First-principles data

ScInN$_{2}$ in P4/mmm, tetragonal, ε = +1.5% along [001], all other strain components zero by PBE → E$_{strained}$ − E$_{unstrained}$ 2.076 meV per atom, stress along the uniaxial loading direction (positive for tension) 3.775 GPa
trigonal Se in P3$_{2}$21, trigonal, -0.8% isotropic strain within the (10$\bar{1}$0) plane by PET-OMat-S+D3(BJ) (machine-learned potential) → E$_{strained}$ − E$_{unstrained}$ 0.378 meV per atom, ⟨σ$_{∥}$⟩ (tension positive) -0.336 GPa
SiGe in P2/c, monoclinic, +1.5% isotropic strain within the (001) plane by PET-MAD-S 1.6 (machine-learned potential) → E$_{strained}$ − E$_{unstrained}$ 3.991 meV per atom, ⟨σ$_{∥}$⟩ (tension positive) 2.456 GPa
BaPbSn2O6 in P4/mmm, +1.6% uniaxial strain along [110] by r2SCAN → E$_{strained}$ − E$_{unstrained}$ 2.489 meV per atom, stress along the uniaxial loading direction (positive for tension) 3.799 GPa
Cu$_{3}$AgBr$_{4}$ in P$\bar{4}$3m, cubic, -2% isotropic strain within the (001) plane by GFN1-xTB (tight binding) → E$_{strained}$ − E$_{unstrained}$ 2.024 meV per atom, ⟨σ$_{∥}$⟩ (tension positive) -0.619 GPa
GaAlPSb in P3m1, +1% biaxial strain in the (0001) plane by PBEsol → E$_{strained}$ − E$_{unstrained}$ 1.747 meV per atom, ⟨σ$_{∥}$⟩ (tension positive) 1.283 GPa
Au in Fm-3m, -2.25% biaxial strain in the (001) plane by PET-OMat-S (machine-learned potential) → E$_{strained}$ − E$_{unstrained}$ 0.935 meV per atom, ⟨σ$_{∥}$⟩ (tension positive) -0.459 GPa
Ge$_{3}$Si$_{3}$N$_{8}$ in Pm, monoclinic, [100] axis strained uniaxially by +0.75% by PBEsol → E$_{strained}$ − E$_{unstrained}$ 0.480 meV per atom, stress along the uniaxial loading direction (positive for tension) 1.912 GPa